First-principles data

[r2SCAN+rVV10] MoCr2AlC2 (P63/mmc): magnetization M = 0.63 Bohr magnetons per atom
[DFT-PBEsol] CsIBr6 (R-3, rhombohedral): volume per atom = 34.9 Å^3/atom
[SevenNet-0 (machine-learned potential)] Mo4AuGeC2 (P-6m2, hexagonal): enthalpy of formation = -0.15 eV per atom
[DFT-HSE06] cesium calcium iodide (CsCaI3) (Cmcm, orthorhombic): mass density = 4.034 g/cm3, average nearest-neighbor distance ⟨dNN⟩ = 3.299 angstrom, lattice parameter along the a axis = 4.687 angstrom, unit cell dimension b = 16.17 angstrom, c-axis lattice parameter = 12.03 angstrom, average distance from the Ca site to its 6 nearest neighbors = 3.165 angstrom; vs measured: CsCaI3 (Pnma): density = 4.1 g/cm³ (single crystal)
[MACE-MPA-0 (machine-learned potential)] Ba4Ni (Pm-3m): K0 = 14 GPa
[rev-vdW-DF2] SbGaCl6 (C2, monoclinic): hole conductivity effective mass (directional harmonic mean) = 2.305 m_0, 50th-percentile optical transition energy = 5.807 eV
[HSE06+D3(BJ)] C2Sb2O6S2 (C2/c, monoclinic), at 6 GPa: lowest optical-branch frequency at the BZ center (negative for an imaginary mode) = -62.28 1/cm
[DFT-r2SCAN] Hf3B4 (Immm, orthorhombic), at 5 GPa: density of states within about 0.2 eV of the Fermi energy = 0.310 states/eV per atom